Simulation summary

Sr2HfZrO6 in P4/mbm | MACE-MPA-0 (machine-learned potential) | maximum zone-centre phonon frequency ω_max of the modelled cell 775.4 1/cm | energy relative to the I4/m ordering 0.308 meV/atom
MnSe in R-3m, #166, on the lattice of MnS | PBE | maximum zone-centre phonon frequency ω_max of the modelled cell 217.3 1/cm | largest on-site spin moment 3.893 μB
HgSi4 in Ccce, #68, on the lattice of CuSi4 | PET-OMAD-S (machine-learned potential) | maximum zone-centre phonon frequency ω_max of the modelled cell 510.0 1/cm
AlGa2ScN4 in Cmm2, #35 | MACE-MPA-0 (machine-learned potential) | maximum zone-centre phonon frequency ω_max of the modelled cell 657.5 1/cm | energy relative to the P4mm ordering -13.29 meV/atom